Calculations on RuSbS in P21/c with PET-MAD-S 1.6 (machine-learned potential) yield a volume of 19 Å³ per atom.
Calculations on YSi₂TaO₈ in I-4m2 with MACE-MPA-0 (machine-learned potential) (remark: without LO-TO splitting) yield a highest zone-center phonon frequency of 1014 cm⁻¹.